Calculated properties

crystal; space group; system; functional; remark; result
low-density non-crystalline InGaZnO4 (mass density 4.75 g/cm³); -; In atom (bonded to 6 O at 2.08 to 2.54 Å), defect-free, quenched sample 4; DFT-r2SCAN; "such values missed their lab check, which had only other elements; a learned potential made the glass"; "quadrupole coupling C_Q of ¹¹⁵In -156 MHz; field-gradient asymmetry η 0.60"
Dy-doped rutile TiO2 with 2 Dy replacing Ti and 1 O vacancy per 16 formula units; -; lowest arrangement found, stress-free, space group P1, the ideal rutile cell's axes a ≤ b; PBEsol on r2SCAN+rVV10 geometries; "this method missed its lab check; the rutile cell is partly reconstructed; the rutile cell can't hold a distortion that may lower it"; "optical permittivity along a 6.27; optical permittivity along b 6.19; optical permittivity along c 7.12"
Br/Si(001)-(2×1), Br-covered everywhere but the reaction site; -; reaction Ge2H6(g) → GeH3* + GeH3* (dissociative adsorption) at the two atoms of one dimer (bare Si and bare Si), 2.36 nm² cell; r2SCAN+rVV10; -; "zero-point correction to the activation barrier (from the adsorbed state) 0.02 eV; zero-point correction to the transition-state energy (relative to the separated reactants) 0.03 eV; zero-point correction to the adsorption energy before reaction 0.01 eV; zero-point correction to the reaction energy (from the separated reactants to the product) 0.07 eV"
the gas-phase dissociation TiCl4(OMe2)⁺ → TiCl4 + Me2O⁺; -; -; ωB97M-V//ωB97X-D3(BJ); not checked against measurements; dissociation energy at 0 K 0.45 eV
Σ11 (995)/(-3 -3 13)[1-10] asymmetric tilt grain boundary in fcc Ir; -; -; DFT-r2SCAN; -; shortest Ir-Ir distance 2.41 Å
dissociation of SbOBr2⁻ into SbOBr⁻ and Br in the gas phase; -; -; ωB97M-V//ωB97X-D3(BJ); not checked against measurements; dissociation energy at 0 K 3.22 eV
e + RuOBr2 → O + RuBr2+ + 2e (dissociative ionization, gas phase); -; -; PBE0-D3(BJ)//ωB97X-D3(BJ); "not checked against measurements; a ground state's spin is unsure"; thermochemical threshold energy at 0 K 13.36 eV
amorphous TiO2 with 4.1 OH per nm²; -; "reaction O-H* + Ru(tmm)(CO)3 → O-Ru(CO)3(tmm·H)* (Ru(tmm)(CO)3 = tricarbonyl(trimethylenemethane)ruthenium) at a full inhibitor layer of acetylacetone (enol) (bound by Hacac + OH* → C5H7O2* + H2O; 2.0 per nm²), less one molecule per cell,, 1.46 nm² cell, gas at 10 Pa"; transition-state theory on r2SCAN+rVV10; "not checked against measurements; one patch of a glass that a learned potential made; the product can fall back, so it assumes a further step that takes 1 s; with estimated vibrations"; "log10 of the net rate per site in s⁻¹, ignoring competing reactions (150 °C) -9.1; log10 of the net rate per site in s⁻¹, ignoring competing reactions (250 °C) -10.0; log10 of the net rate per site in s⁻¹, ignoring competing reactions (350 °C) -10.6"
CH2ClCH2⁺ (rearranged) + Cl + 2e⁻ channel in the electron ionization of gas-phase CH2ClCH2Cl; -; parent molecule: 1,2-dichloroethane; ωB97M-V//ωB97X-D3(BJ); -; thermochemical threshold energy at 0 K 11.13 eV
orthorhombic TaRuP; Pnma, #62; r2SCAN structure, axes b < a < c; DFT-r2SCAN; -; mean Fermi velocity 3.51 ×10⁵ m/s
β-silicon nitride; -; pair made of an aluminum-on-silicon substitution and a vacant nitrogen site, charge -1, spin 1/2, on the N site with 3 Si at a mean 1.73 Å, about Cs symmetry, nucleus: N with 3 Si at 1.74 to 1.78 Å, 1.78 Å from the atom with the most spin; r2SCAN on HSE06 geometries; in a test radical the isotropic part was over 25% off the all-electron value; "isotropic ¹⁴N hyperfine coupling a 9.64 MHz; axial ¹⁴N hyperfine coupling b (A∥ = a + 2b) 0.76 MHz"
Pca2_1 HfO2 (011) slab in vacuum (8 cation layers); -; polar axis c, with 1 × (NH2⁻ added on the positive face and H⁺ added on the negative face) per 37 Å² cell; r2SCAN on r2SCAN+rVV10 geometries; "not checked against measurements; sensitive to the arrangement of H"; vacuum level at the polarization's positive face minus that at its negative face 0.98 eV